DFT results

According to PBE0, a Ga-site vacancy in beta-Ga₂O₃ (space group C2/m) (remark: the host may rearrange around v_Ga(-2); v_Ga can rearrange into a lower defect) has a transition level above valence band (-1/-2) of 2.47 eV and a transition level above valence band (-2/-3) of 2.52 eV.
At the DFT-r2SCAN level, the (100) surface of Ag4(SO4)Te (space group P213) (ending in 2 O over Ag) shows a filled surface states above valence top of 0.18 eV and a tensile surface stress averaged over directions of 0.4 N/m.
At the DFT-HSE06 level, the (1 0 0) facet of SrSe₂O₅ (space group P1̄) (terminated by O over O and 2 Se, from the bulk band edges) shows an electron affinity of 2.73 eV.
According to DFT-r2SCAN, the (1 0 1) facet of orthorhombic Sr₂Ge (terminated by SrGe over Sr) has a tensile surface stress averaged over directions of 0.1 N/m.
According to DFT-r2SCAN, the (1 0 1) facet of D023 TiAl₃ (terminated by a half layer of Al over Al, Al and Ti) has an outer atoms move out from slab middle (Al) of 0.05 Å.
According to r2SCAN with HSE06 band edges, a Mo-site vacancy in Bi₃InMo₂O₁₂ (space group C2/c) (at the allowed chemical potentials that minimize its formation energy) (remark: further charges may be stable) has a formation energy with Fermi level at valence band top (charge -6) of 17.80 eV.
According to r2SCAN with HSE06 band edges, Gd2S3-type Y2O3 (space group Pnma) has a p type limit above valence band of 0.96 eV and a n type limit below conduction band of -0.78 eV.
At the r2SCAN with HSE06 band edges level, a Ta antisite on the Li site in β-Li₃TaO₄ (Wyckoff site 8f, x = 0.04, y = 0.1, z = 0.13) (remark: further charges may be stable) shows a unpaired electrons (charge +4) of 0.00, a unpaired electrons (charge +2) of 0.00, a unpaired electrons (charge +1) of 1, a unpaired electrons (charge 0) of 0.00, a unpaired electrons (charge -1) of 1 and a unpaired electrons (charge -2) of 0.00.